| Compound | Symmetry | System | experimental value | Method | Remark | Result |
|---|---|---|---|---|---|---|
| trigonal Cd6SeSTe4 | No. 143 | - | - | LDA | - | formation energy -0.43 eV per atom |
| hexagonal Li4Sr | No. 194 | - | - | PBE | - | lattice constant a 10.57 Å; lattice constant c 8.511 Å |
| tetragonal hafnia | - | (100) surface plane, 5.4 Å thick film | HfO2 (phase not stated): electron affinity 2.5 eV | PW91 | - | electron affinity 2.40 eV |
| rhombohedral Mg2BeZn2S5 | No. 160 | Cl-on-S substitution (Cl(S)) (next to 1 Be and 3 Zn), on 1 of 20 sublattice sites | - | r2SCAN | doubtful: it includes the strain energy of another functional's geometry | substitution energy 2.32 eV |
| anatase-type zirconium dioxide | No. 141 | Cl-on-O substitution (Cl(O)), on 1 of 20 sublattice sites | undoped ZrO2 (phase not stated): band gap 5.8 eV (indirect) | r2SCAN | - | calculated widest gap near the Fermi level 4.319 eV; calculated gap between filled and empty levels 0.000 eV |
| orthorhombic WMoTe4 | No. 51 | sheet, 1 monolayer | - | optB88-vdW | - | ionization potential 4.87 eV |
| HfSSe | P3m1 | - | - | PBE+D3(BJ) | - | lattice constant a 3.661 Å; lattice constant c 23.64 Å |
| rhombohedral MoSeTe | No. 160 | sheet, 1 monolayer | - | PBE+D3(BJ) | - | cleavage energy 0.60 J/m² |
| Li2PdO2 | Immm | (010) surface, 5.7 Å film | - | PBEsol | - | ionization potential 4.26 eV |
| trigonal HfZrCN | No. 156 | neutral N vacancy (V(N)), 36-atom supercell | - | PBEsol | - | density of states within about 0.4 eV of the Fermi level 0.306 states/eV per atom |
| monoclinic KSbO2 | No. 15 | - | - | PBEsol | - | calculated smallest direct gap 1.808 eV |
| orthorhombic W2GeSi3 | No. 65 | - | - | PBEsol | - | formation energy -0.32 eV per atom |
| 2H-tungsten telluride | - | sheet, 1 monolayer | - | PBE+rVV10L | - | electron affinity 3.63 eV |
| monoclinic Si2AsP | No. 8 | - | - | PET-OMat-S+D3(BJ) (machine-learned potential) | - | volume 20.9 Å³ per atom |
| trigonal TaNbC | No. 156 | (11-20) surface plane, 6.2 Å thick film | - | LDA | - | work function 3.35 eV |
| beta-gallium(III) oxide | - | (100) surface plane, 17.9 Å thick film | - | RPBE | - | ionization potential 6.85 eV |